Calculations on Zn-site Bi (Bi$_{\mathrm{Zn}}$) in ZnMgSe$_{2}$ in P$\bar{4}$m2, no. 115 (ordered phase of the alloy) with r²SCAN+rVV10 yield a Bader charge on Bi for defect charge state q = +1 of 1.13 e and a Bader charge on Bi for defect charge state q = -1 of 0.27 e.